DFT results

We ran r²SCAN on the (100) surface of CdC4N2H4Cl2 (space group C2/m) (17.3 Å film) and found that its film thickness (nucleus to nucleus) is 16.04 angstrom and its shortest nearest-neighbor distance is 1.082 angstrom. When a (010)-oriented Cs₂Cd₂OSe₂ surface (space group C2/m, No. 12) (10.8-Å-thick slab) is calculated with LDA, the ionization potential is 4.71 eV. We ran r2SCAN+SOC on a neutral Ba vacancy defect in Ba₂MgGa₄Al₃ (space group P4̄m2, No. 115) (relative to the pure elements, supercell of 30 atoms) (remark: doubtful: it includes the strain energy of another functional's geometry) and found that its formation enthalpy is 3.46 eV. We ran HSE06 on a (112̄0)-oriented Ni₂AgCuAl₆ surface (space group P3m1, No. 156) (6.2-Å-thick slab) and found that its calculated energy band gap is 0.00 eV. We ran PBEsol on InAl5PAs5 (space group Cm) and found that its formation energy per atom is -0.40 eV/atom. When NbNiB (space group P6̄2m, No. 189) is calculated with vdW-DF2, the density of states within about 0.4 eV of the Fermi energy is 0.596 states/eV per atom. Experimentally, CeO2 (Fm-3m) has a mean surface energy of 1.16 J/m² (surface enthalpy, anhydrous surface, averaged over facets, calorimetry on nanoparticles). When the (111) surface plane of ceria (CeO₂) (6.2-Å-thick slab) is calculated with r²SCAN, the surface formation energy is 0.86 J/m2. We ran r²SCAN on Co replacing Ni in Hf₃NiSi₃ (space group C2/m, No. 12) (sublattice concentration 1/6) and found that its density of states within about 0.4 eV of the Fermi energy is 0.430 states/eV per atom. We ran rMS-RPBEl on the (001) surface of La2NTe (space group P4/nmm) (9.3 Å film) and found that its E_vac − EF is 1.44 eV. When NbFe₄B₂ (space group Cmmm, No. 65) is calculated with MACE-MPA-0 (machine-learned potential) (remark: doubtful: it relaxed to a cell whose proportions differ from the given one's by over 8%), the bulk modulus B is 170 GPa. When Y2MnSe3S (space group R-3m) is calculated with PET-OMat-S (machine-learned potential), the bulk modulus B is 55 GPa. We ran r²SCAN on a (010)-oriented Sr₃Mg₂Al₄ surface (space group C2/m, No. 12) (4.8-Å-thick slab) (remark: doubtful: it includes the strain energy of another functional's geometry) and found that its surface formation energy is 0.58 J/m2. When ordered Cs₀.₂₅K₀.₂₅Rb₀.₅CaAs (space group I4mm, No. 107) is calculated with r²SCAN (remark: doubtful), the directional harmonic mean hole mass ⟨1/mh*⟩⁻¹ is 1.435 m_e. We ran PET-MAD-S 1.6 (machine-learned potential) on a neutral Cu vacancy defect (next to 2 P and 2 Si) in Ca₂Cu₄Si₃P (space group P4mm, No. 99) (relative to the pure elements, supercell of 30 atoms) and found that its formation enthalpy is 0.88 eV. When Re substituting for Si in CsCl-type RuSi (space group Pm-3m) (1 in 16) is calculated with LDA (VWN), the density of states within about 0.4 eV of the Fermi energy is 0.315 states/eV per atom, the electron spin polarization in an energy window around EF is 11.13 %, the net μ_spin per cell is 2.022 μB and the maximum site-projected spin moment is 1.200 μB. We ran HSE06 on a (101̄1)-oriented NiSn surface (space group P6/mmm, No. 191) (5.2-Å-thick slab) and found that its calculated energy band gap is 0.00 eV.